Computed values

Within r²SCAN, rhombohedral Hf3Cu2Zn7 (space group R-3m) is found to have a states at Fermi level with spin-orbit coupling of 0.48 per eV per atom and a cohesive energy with spin-orbit coupling of 3.24 eV/atom.

Within r²SCAN, cubic TiMn4Sn (space group F-43m) is found to have a states at Fermi level with spin-orbit coupling of 0.85 per eV per atom.

Within r²SCAN, rhombohedral Sc2Ni3Sn2 (space group R3m) is found to have a states at Fermi level with spin-orbit coupling of 0.60 per eV per atom.

Within r²SCAN, Nb14WAl (space group P4/mmm) is found to have a states at Fermi level with spin-orbit coupling of 1.11 per eV per atom and a cohesive energy with spin-orbit coupling of 6.30 eV/atom.

rhombohedral PdPt2Cu (space group R-3m) was studied in r²SCAN, where its states at Fermi level with spin-orbit coupling equals 1.07 per eV per atom.

Within r²SCAN, orthorhombic Cu3Te2S (space group Cmcm) is found to have a states at Fermi level with spin-orbit coupling of 0.32 per eV per atom.

Pd8In2Bi (space group C2/m) was studied in r²SCAN, where its states at Fermi level with spin-orbit coupling equals 0.48 per eV per atom.

tetragonal Au6InSb (space group P4/mmm) was studied in r²SCAN, where its states at Fermi level with spin-orbit coupling equals 0.36 per eV per atom.

Within r²SCAN, tetragonal Pd9AgBi2 (space group P4/mmm) is found to have a states at Fermi level with spin-orbit coupling of 0.55 per eV per atom.

orthorhombic VCoPt (space group Cmcm) was studied in r²SCAN, where its states at Fermi level with spin-orbit coupling equals 0.90 per eV per atom and its cohesive energy with spin-orbit coupling equals 5.14 eV/atom.

Pt5AgSi (space group P4/mmm) was studied in r²SCAN, where its states at Fermi level with spin-orbit coupling equals 0.66 per eV per atom.

Within r²SCAN, orthorhombic Hf2NbCo2 (space group Immm) is found to have a states at Fermi level with spin-orbit coupling of 0.80 per eV per atom and a cohesive energy with spin-orbit coupling of 5.70 eV/atom.

Within r²SCAN, trigonal Li3SmBi2 (space group P-3m1) is found to have a states at Fermi level with spin-orbit coupling of 0.08 per eV per atom.

Within r2SCAN+rVV10, monoclinic SnSbSe4 (space group P2/m) is found to have a states at Fermi level with spin-orbit coupling of 0.37 per eV per atom.

Within r²SCAN, monoclinic Y2Ag3SnS6 (space group C2/m) is found to have a states at Fermi level with spin-orbit coupling of 0.17 per eV per atom.

Within r2SCAN+rVV10, La4IrSe3 (space group Cmmm) is found to have a states at Fermi level with spin-orbit coupling of 0.68 per eV per atom.

Within r²SCAN, Hf2MoRu5B2 (space group P4/mbm) is found to have a states at Fermi level with spin-orbit coupling of 0.22 per eV per atom.

cubic HfCoRhGa (space group F-43m) was studied in r²SCAN, where its states at Fermi level with spin-orbit coupling equals 0.28 per eV per atom.

Within r2SCAN+rVV10, monoclinic ZnIn5Te8 (space group C2) is found to have a states at Fermi level with spin-orbit coupling of 0.38 per eV per atom.

monoclinic Hf2ZrFeIr2Al3 (space group Cm) was studied in r²SCAN, where its states at Fermi level with spin-orbit coupling equals 0.51 per eV per atom and its cohesive energy with spin-orbit coupling equals 5.85 eV/atom.

monoclinic Rh2SiSb (space group P21/m) was studied in r²SCAN, where its states at Fermi level with spin-orbit coupling equals 0.17 per eV per atom.

tetragonal NiPdAu (space group P4/nmm) was studied in r²SCAN, where its states at Fermi level with spin-orbit coupling equals 0.55 per eV per atom.

tetragonal WRu3Ga2 (space group P4/mmm) was studied in r²SCAN, where its states at Fermi level with spin-orbit coupling equals 0.58 per eV per atom.

tetragonal Ca2YRh4Sb3 (space group P-4m2) was studied in r²SCAN, where its states at Fermi level with spin-orbit coupling equals 0.44 per eV per atom.